First-principles data

4H-silicon carbide, C interstitial, 4H polytype, charge 0, spin 1, about Cs symmetry, nucleus: Si with 4 C at 1.78 to 1.88 Å, 1.78 Å from the atom with the most spin, mean of 2 alike by PBEsol on HSE06 geometries (remark: the isotropic part lacks core polarization) -> ²⁹Si a_iso -45.5 MHz, ²⁹Si dipolar hyperfine coupling T (A∥ = a_iso + 2T) -3.96 MHz
MeOH adsorbed on hydroxylated β-Ga2O3(010), with 5.8 terminal OH and 5.8 bridging OH per nm², coverage 0.73 per nm², intact by rev-vdW-DF2//r²SCAN+rVV10 (remark: not checked against measurements) -> E_ad (negative values indicate attraction to the surface) -0.90 eV
amorphous InGaZnO4 generated with a cooling rate of 270 K/ps, Ga atom (bonded to 4 O; 3.25 Å from the defect) at an O vacancy holding two H (charge 0; as two H on metals; the missing O was bonded to 2 In, 1 Ga and 1 Zn; nearest metals Ga at 1.8 Å, In at 2.2 Å, In at 2.3 Å, Zn at 2.3 Å and In at 3.6 Å) by LAK on r²SCAN geometries (remark: such values missed their lab check; a learned potential made the glass) -> ⁷¹Ga quadrupole coupling C_Q (eQV_zz/h) 16.4 MHz
CuMg2 [Fddd], r2SCAN structure, axes a < b < c by DFT-PBEsol -> ballistic conductance per unit area across the (001) plane 0.511 ×10¹⁵ S/m², ballistic conductance per unit area across the (100) plane 0.624 ×10¹⁵ S/m², ballistic conductance per unit area across the (010) plane 0.575 ×10¹⁵ S/m², ballistic conductance per unit area across the (110) plane 0.601 ×10¹⁵ S/m², ballistic conductance per unit area across the (101) plane 0.618 ×10¹⁵ S/m², ballistic conductance per unit area across the (011) plane 0.557 ×10¹⁵ S/m²
amorphous gallium-zinc oxide (2:1 Ga:Zn), O atom (bonded to 3 Ga; 2.83 Å from the defect) at an O vacancy holding two H (charge 0; as two H on metals; the missing O was bonded to 3 Ga; nearest metals Ga at 1.9 Å, Ga at 2.0 Å, Ga at 2.4 Å, Ga at 3.3 Å and Ga at 3.4 Å) by LAK on r²SCAN geometries (remark: such values missed their lab check; a learned potential made the glass) -> ¹⁷O C_Q 5.55 MHz
Hf_Co in CoSi(100) (Co/Si-terminated, site depth 3.0 Å) by rev-vdW-DF2 (remark: this method missed its lab check on pure metals; the clean slab may be magnetic) -> E_sub (Hf from Hf(s), Co to FM Co(s)) 1.58 eV
zinc blende AlN with Ca on 33.3% of the cation sites and V on 16.7% of the cation sites, stress-free, one quasi-random Al24Ca16V8N48 cell by r²SCAN+rVV10 -> effective coordination number of N 2.9, average first-shell bond length of N 1.894 angstrom
w-aluminum nitride, La at the Al position, neutral, averaged over directions by PBEsol (partly with r²SCAN force constants) + T-matrix and Boltzmann transport (remark: the same calculation in r2SCAN missed its lab check; from a small supercell, whose images affect the defect strongly) -> lattice contribution to the thermal conductivity at room temperature with 1 × 10¹⁷ defects per cm³ 309 W/mK, lattice thermal conductivity at room temperature for a defect concentration of 1 × 10¹⁸ cm⁻³ 290 W/mK, κ_L at room temperature with 1 × 10¹⁹ defects/cm³ 223 W/mK, lattice thermal conductivity (LTC) with 1 × 10^20 defects/cm^3 at room temperature 98.9 W/mK, κ_ph (T = 300 K, n_def = 1 × 10²¹ cm⁻³) 25.1 W/mK
amorphous multicomponent oxide with In, Ga and Zn cations in a mole ratio of 2:3:1, metal with a share of the trapped electrons at an O vacancy holding one H (charge -1; with two electrons trapped on metals) by HSE06 ΔSCF on r²SCAN geometries (remark: not checked against measurements; a learned potential made the glass; most sites may ionize in a larger cell; most sites are probably less stable than at charge +1) -> dispersion (1 s.d.) of gallium 2p core-level shifts among the 5 such sites occupied by gallium 0.24 eV
Ni(CO)* → Ni* + CO* on the Ni/Si-terminated NiSi(111) surface by harmonic transition-state theory on r²SCAN+rVV10//rev-vdW-DF2 (remark: the same calculation in rev-vdW-DF2 missed its lab check on barriers) -> log10 k_f(200 °C) in s⁻¹ -2.9, log10 k_f(300 °C) in s⁻¹ -0.2, log10 k_f(400 °C) in s⁻¹ 1.7, log10 of the site-normalized backward rate constant in s⁻¹ at unit coverages, 300 °C 8.7
bond-breaking step that turns adsorbed Ti(NH3)I4 into adsorbed Ti(NH3)I3 plus iodine adatom on N/Ti-terminated TiN(100) by r²SCAN+rVV10//rev-vdW-DF2 (remark: this method puts whole depositions too far uphill) -> reaction energy at infinite separation of the adsorbed species 0.18 eV
reaction Ti(N(CH3)2)4(g) + 3 [Al(CH3)2Cl]2(g) + 5/2 H2(g) → Al3Ti(s) + 3 Al(CH3)Cl2(g) + 4 CH3NCH2(g) + 9 CH4(g) by r²SCAN+rVV10//rev-vdW-DF2 (remark: this method missed its lab check, putting depositions too far uphill) -> electronic energy of reaction 3.84 eV, Δ_rG at 200 °C, p_i = 1 bar for every gas -2.28 eV, Δ_rG at 300 °C, p_i = 1 bar for every gas -3.52 eV, Δ_rG at 400 °C, p_i = 1 bar for every gas -4.73 eV
gas-phase BCl3(OH2) fragmenting into BCl2(OH2) and atomic chlorine by CCSD(T)//ωB97X-D3(BJ) (remark: not checked against measurements) -> D_0 4.95 eV
the gas-phase dissociative electron attachment e⁻ + ZrCl4(py) → ZrCl3(py)⁻ (rearranged) + Cl, py: pyridine by B2GP-PLYP-D3(BJ)//ωB97X-D3(BJ) (remark: not checked against measurements) -> thermodynamic threshold (T = 0 K) 2.49 eV
gas-phase dissociative electron attachment e⁻ + AlEtCl → AlCl + C2H5⁻ by PBE0-D3(BJ)//ωB97X-D3(BJ) (remark: not checked against measurements) -> thermodynamic threshold (T = 0 K) 1.71 eV
the gas-phase reaction In(NEtMe)3 + HF → InF(NEtMe)2 + HNEtMe by ωB97M(2)//PBE0-D3(BJ) (remark: not checked against measurements) -> 298 K reaction enthalpy -69.5 kJ/mol
the gas-phase reaction Al(EtCp)Cl2 → AlHCl2 + cyclo[C(CHCH3)CHCHCHCH] by r²SCAN+rVV10//PBE0-D3(BJ) (remark: not checked against measurements) -> ΔH_r(T = 298 K) 195.0 kJ/mol
fluorite calcium fluoride, W at an interstitial site by DD-RSH-CAM (remark: a lower state may be missing; spin-orbit coupling matters here, and is left out; less sure for a partly filled d or f shell; the host's gap may be too wide; this method missed its lab check) -> transition level ε(4+/3+) measured from the VBM 6.42 eV, transition level ε(4+/3+) measured down from the CBM 6.93 eV, transition level ε(3+/2+) measured from the VBM 7.78 eV, transition level ε(3+/2+) measured down from the CBM 5.57 eV, transition level ε(2+/+) measured from the VBM 10.37 eV, transition level ε(2+/+) measured down from the CBM 2.98 eV
hafnium diboride [P6/mmm], vacancy-mediated Ru diffusion, on Hf's site, paired with a vacancy of Hf by RPBE on r²SCAN geometries (remark: not checked against measurements; may not be converged with the cell's size) -> vacancy–solute binding energy, positive for attraction 0.60 eV
Cl-terminated Si(100)-(2×1) (one Cl per dimer atom), etch step (*Si)2(*SiCl)SiCl + NH3(g) → (*Si)2(*SiCl)Si(NH2) + HCl(g) (NH3 replacing Cl), 1.18 nm² cell by r²SCAN+rVV10 (remark: this method missed its lab check on barriers; a higher saddle may lie on the way; the saddle covers only a later part of the step) -> energy barrier measured from the path's initial state 0.57 eV, TS energy relative to isolated reactants 0.38 eV, overall E_a (max. rise from any state to a later one, incl. desorption) 0.58 eV
second intermediate (Int2) for HF2⁻ attack on Sn(OH)3-OSn(OH)3 (a cluster representing SnO2) leading to Sn–O bond rupture in water, 1 further explicit water, etchant at 1 mol/L, a path on which the metal first binds the new group; at this point: with the bond whole and a new group other than water on the metal by ωB97M-V/SMD//B3LYP-D4 -> Sn-O Wiberg bond order (bond to the leaving group) 0.40, net atomic charge of the tin centre from intrinsic atomic orbitals 2.02 e, partial charge on the leaving oxygen from intrinsic atomic orbital analysis -0.87 e, Wiberg index of the Sn–F bond just formed 0.46
the gas-phase reaction TiCl2(NH2)2 → TiCl2(NH2) + NH2 by ωB97M-V//PBE0-D3(BJ) (remark: not checked against measurements) -> reaction enthalpy for bond cleavage at 298 K 320.4 kJ/mol, reaction Gibbs energy, Δ_rG, at T = 298 K and p = 1 bar 273 kJ/mol, reaction Gibbs energy, Δ_rG, at T = 500 K and p = 1 bar 241 kJ/mol, reaction Gibbs energy, Δ_rG, at T = 700 K and p = 1 bar 211 kJ/mol
the reaction 4/3 RuAl(s) + RuCl4(g) → 7/3 Ru(s) + 2/3 [AlCl3]2(g) by optB88-vdW//rev-vdW-DF2 (remark: this method missed its lab check, putting depositions too far uphill) -> electronic energy of reaction -5.15 eV, Δ_rG at 200 °C, p_i = 1 bar for every gas -4.80 eV, Δ_rG at 300 °C, p_i = 1 bar for every gas -4.74 eV, Δ_rG at 400 °C, p_i = 1 bar for every gas -4.68 eV
SiClF adsorbed on the Si-terminated C54-TiSi2(111) surface precovered with 17.6 Si atoms/nm², 1.36 nm² cell by rev-vdW-DF2 (remark: the surface itself rearranges; the layer rearranges into a lower form than its reference; the layer has a lower arrangement that the search missed; the search may have missed a lower arrangement of the layer) -> net atoms-in-molecules (AIM) charge of the adsorbate -0.14 e, ΔΦ_ads 0.35 eV, upper end of the adsorbate's harmonic vibrational spectrum 816 1/cm